Relaxed structures from a DFT study of the aqueous cleavage of the Ge-Si bond of Ge(OH)3-SiH3 (a cluster model of SiGe) by HF with H3O⁺; 3 further explicit waters, its parts already together

They can include metastable forms and fragments. Learned potentials proposed many of the starting structures.

The reactants' complex (1 F, 1 Ge, 16 H, 7 O and 1 Si atoms, charge +1, singlet), relaxed in B3LYP-D4 in a continuum of water:
26
pbc="F F F"
O 0.163 1.59 -0.828
Ge 1.371 0.271 -1.146
O 1.768 -0.3 0.513
O 0.418 -1.181 -1.656
Si 3.196 0.878 -2.586
F -3.267 -0.502 -0.245
O -2.063 1.469 0.522
O -1.458 -2.067 -0.066
O -1.343 0.909 2.924
O -0.139 -1.399 2.085
H 0.086 2.24 -1.546
H 2.369 0.298 0.988
H 0.2 -1.19 -2.603
H 4.055 -0.321 -2.702
H 2.609 1.267 -3.887
H 3.9 2.005 -1.937
H -2.292 -1.392 -0.15
H -1.2 1.505 -0.006
H -2.611 0.639 0.178
H -1.808 1.281 1.498
H -1.021 -1.898 0.832
H -0.767 -1.764 -0.737
H -2.09 0.755 3.523
H -0.926 0.024 2.779
H 0.213 -2.091 2.667
H 0.635 -1.026 1.588

The products' complex (1 F, 1 Ge, 16 H, 7 O and 1 Si atoms, charge +1, singlet), relaxed in B3LYP-D4 in a continuum of water:
26
pbc="F F F"
O 2.168 0.427 -0.045
Ge 1.513 -0.256 -1.545
O 0.438 -1.603 -1.221
O 0.908 1.066 -2.533
Si -1.113 3.012 -0.489
F 2.865 -1.029 -2.355
O 1.239 -2.992 1.063
O -1.291 -0.127 2.211
O 1.18 -0.679 2.15
O -1.997 -0.88 -0.341
H 2.324 1.387 -0.083
H -0.473 -1.317 -0.926
H 0.394 0.763 -3.301
H -1.946 2.037 -1.235
H -0.431 3.921 -1.442
H -1.989 3.811 0.404
H -2.627 -1.619 -0.365
H 0.558 -3.615 1.362
H 1.2 -1.656 1.817
H 0.942 -2.676 0.179
H -1.481 0.814 2.354
H -0.11 2.293 0.329
H 0.175 -0.411 2.2
H 1.579 -0.154 1.393
H -1.622 -0.334 1.302
H -2.402 -0.182 -0.882

An intermediate (1 F, 1 Ge, 16 H, 7 O and 1 Si atoms, charge +1, singlet), relaxed in B3LYP-D4 in a continuum of water:
26
pbc="F F F"
O 1.535 0.104 -1.979
Ge -0.236 0.424 -1.76
O -1.038 -0.924 -0.826
O 0.459 1.075 0.224
Si -1.209 2.6 -1.925
F -0.699 -0.295 -3.401
O 2.707 -1.494 -0.105
O -1.395 1.02 2.178
O 0.059 -1.127 3.103
O 0.447 -2.233 0.831
H 1.701 -0.224 -2.878
H -1.518 -1.515 -1.431
H 1.203 0.56 0.578
H -2.083 2.646 -3.119
H -0.093 3.567 -2.043
H -1.983 2.835 -0.686
H -0.181 -1.749 0.187
H 2.374 -0.93 -0.85
H -0.237 1.073 0.936
H 3.23 -2.199 -0.516
H -1.476 1.824 2.716
H -2.297 0.818 1.878
H -0.529 -0.361 2.896
H -0.439 -1.684 3.722
H 0.304 -1.816 1.763
H 1.396 -1.995 0.506

The reactants' complex (1 F, 1 Ge, 16 H, 7 O and 1 Si atoms, charge +1, singlet), relaxed in B3LYP-D4 in a continuum of water:
26
pbc="F F F"
O 0.69 1.071 0.063
Ge 1.396 -0.569 -0.111
O -0.01 -1.665 0.187
O 1.592 -0.533 -1.924
Si 3.402 -1.034 1.123
F -0.025 1.682 2.59
O -2.197 0.689 2.739
O -0.502 0.024 -3.254
O -1.508 1.395 -1.43
O -2.52 -0.542 0.421
H 0.492 1.304 1.001
H 0.231 -2.527 0.564
H 2.131 -1.261 -2.275
H 4.394 -0.012 0.723
H 3.841 -2.4 0.76
H 3.051 -0.931 2.556
H -1.036 -0.774 -3.416
H -0.98 1.271 2.668
H -2.378 0.23 1.86
H -2.893 1.357 2.847
H 0.368 -0.268 -2.772
H -1.01 0.628 -2.547
H -1.732 2.315 -1.641
H -0.706 1.415 -0.837
H -2.43 0.162 -0.251
H -1.663 -1.025 0.356

An intermediate (1 F, 1 Ge, 16 H, 7 O and 1 Si atoms, charge +1, singlet), relaxed in B3LYP-D4 in a continuum of water:
26
pbc="F F F"
O -0.085 1.887 -0.559
Ge 0.261 1.092 1.023
O 1.739 0.057 -0.167
O -0.665 -0.537 1.126
Si 1.921 1.675 2.647
F -1.165 1.916 1.86
O -2.883 -0.588 -0.084
O 0.236 -2.744 0.229
O -1.477 0.231 -2.263
O 0.681 -1.406 -2.123
H -0.708 2.621 -0.418
H 2.275 -0.588 0.326
H -1.618 -0.524 0.698
H 2.216 3.106 2.408
H 1.307 1.461 3.975
H 3.116 0.829 2.445
H -0.219 -1.413 0.805
H -1.81 0.666 -3.063
H -3.526 0.076 0.209
H -2.56 -0.28 -0.968
H 0.456 -2.476 -0.694
H 1.07 -3.051 0.618
H 1.392 -0.447 -0.963
H -0.985 0.922 -1.755
H -0.13 -0.893 -2.368
H 1.159 -1.591 -2.945
